Within HSE06 hybrid DFT, Er on Ba's site in tetragonal BaTiO3 (P4mm) (remark: the perfect host is probably unstable at 0 K) is found to have an Er–O nearest-neighbour bond length for charge +1 of 2.27 Å, an off-centre displacement of the Er atom at charge +1 of 0.57 Å, an Er–O nearest-neighbour bond length for charge 0 of 2.25 Å and an off-centre displacement of the Er atom at charge 0 of 0.58 Å.